Calculated properties

W2SeTe3 [P2/m]; rVV10; bulk modulus 43 GPa
Pt4Cu [I4/m]; MACE-MPA-0 (machine-learned potential); bulk modulus 227 GPa